Substitutional Sc on the C site (Sc_{C}) in 4H-silicon carbide (4H, h-site C, charge +3, 2 unpaired electrons, Sc off-site, interstitial-plus-vacancy-like, no free-carrier scattering, 1×10²⁰ cm⁻³, direction-averaged) was studied in r2SCAN + T-matrix and Boltzmann transport (remark: this method missed its lab check on dopants that give free carriers; the defect's scattering is probably a little low; leaves out scattering by the defect's spin or reorientation), where its lattice thermal conductivity at 300 K with a boundary scattering length of 20 nm equals 20.4 W/m-K, its lattice thermal conductivity at 300 K with a boundary scattering length of 100 nm equals 36.9 W/m-K and its lattice thermal conductivity at 300 K with a boundary scattering length of 1000 nm equals 60.2 W/m-K. Substitutional Sn on the Ga site (Sn_{Ga}) in indium gallium zinc oxide (R3m) (ordered model, q = +1, n_def = 1×10²⁰ cm⁻³, without phonon-carrier scattering) was studied in HSE06 (partly with r2SCAN force constants) + T-matrix and Boltzmann transport (remark: the same calculation in r2SCAN missed its lab check on dopants that give free carriers; the defect's scattering is probably a little low; the real, disordered material conducts heat much less well), where its phonon thermal conductivity parallel to the c-axis at T = 300 K equals 17.2 W/m-K.